Simulation summary

GGA-PBE predicts that the (11-20) facet of Zn3SSeTe (space group P3m1) (4.1-Å-thick slab) has a surface energy of 0.2 J m⁻². PBE+D3(BJ) predicts that the (100) facet of In2AsSb (space group Pmn2_1) (6.8-Å-thick slab) (remark: doubtful: it includes the strain energy of another functional's geometry) has a surface energy of 0.6 J m⁻². GGA-PBE predicts that the (100) surface of Ca4P2O (space group I4/mmm) (9.0 Å film) has a surface energy of 0.8 J m⁻². SevenNet-0 (machine-learned potential) predicts that the (11-20) surface of Zn5SeTe4 (space group R3m) (8.5 Å film) has a surface energy of 0.2 J m⁻². PET-OMAD-S (machine-learned potential) predicts that the (110) surface of Mo (space group Im-3m) (8.9 Å film) has a surface energy of 3.0 J m⁻². When Mo (Im-3m) is measured, the mean surface energy is 1.96 J/m² (solid at melting point). r2SCAN meta-GGA gives the (100) facet of rhodium monogermanide (space group Pnma) (8.5-Å-thick slab) (remark: doubtful: it includes the strain energy of another functional's geometry) a surface energy of 2.2 J m⁻². PET-OMat-S (machine-learned potential) predicts that the (100) surface of Fe2CoNi (space group I-4m2) (5.3 Å film) has a surface energy of 2.4 J m⁻². PET-OMat-S (machine-learned potential) predicts that the (010) facet of Mn2WB4 (space group Immm) (4.6-Å-thick slab) has a surface energy of 3.1 J m⁻². GGA-PBEsol gives the (010) facet of CrTi2N3 (space group Immm) (4.2-Å-thick slab) (remark: doubtful: it includes the strain energy of another functional's geometry) a surface energy of 1.4 J m⁻². EAM (force field) predicts that the (100) facet of AlAg3 (space group I4/mmm) (8.0-Å-thick slab) has a surface energy of 1.0 J m⁻². GGA-PBEsol predicts that the (111) facet of indium metal (space group Im-3m) (15.1-Å-thick slab) (remark: doubtful) has a surface energy of 0.4 J m⁻². When In (I4/mmm) is measured, the mean surface energy is 0.674 J/m² (high temperature, near melting point). GGA-PBEsol gives the (010) facet of Ge2BiSbTe5 (space group Cm) (9.2-Å-thick slab) (remark: doubtful: it includes the strain energy of another functional's geometry) a surface energy of 0.3 J m⁻². PBE+D3 predicts that the (010) facet of Te2GeO6 (space group P2_1/c) (6.9-Å-thick slab) (remark: doubtful: it includes the strain energy of another functional's geometry) has a surface energy of 0.7 J m⁻². SevenNet-l3i5 (machine-learned potential) gives the (001) surface of YNbO4 (space group P21) (5.3 Å film) a surface energy of 1.6 J m⁻². PET-OMAD-S (machine-learned potential) gives the (10-10) surface of Pb6S5Se (space group P-3m1) (11.1 Å film) a surface energy of 0.5 J m⁻². PET-MAD-S 1.6 (machine-learned potential) gives the (101) facet of platinous sulfide (space group P4_2/mmc) (15.3-Å-thick slab) a surface energy of 1.1 J m⁻².